According to transition-state theory on r²SCAN+rVV10, the reaction C4H12NSi* + NH3 → C4H14N2Si + H* at a full inhibitor layer of bis(dimethylamino)dimethylsilane (bound by SiMe2(NMe2)2 + H* → SiC4H12N* + C2H7N; 2.1 per nm²) on amorphous SiO₂ with 4.1×10¹⁴ OH/cm² (lateral cell area 1.45 nm², under 10 Pa of gas) (remark: this method missed its lab check on layers' densities and losses; one patch of a glass that a learned potential made; the slab has a lower form) has an Arrhenius activation energy of the reaction from the adsorbed state at 250 °C of 1.19 eV, a log10 of the pre-exponential factor for the reaction from the adsorbed state in s⁻¹ at 250 °C of 11.0, a log k (base 10, k in s⁻¹) for the surface reaction from the adsorbed state at 250 °C of -0.5, a log10 of the rate constant of the reverse reaction in s⁻¹ at 250 °C of 4.9, an Arrhenius activation energy for desorption of the gaseous product at 250 °C of 0.97 eV and a log10 of the frequency factor for desorption of the gaseous product in s⁻¹ at 250 °C of 18.7.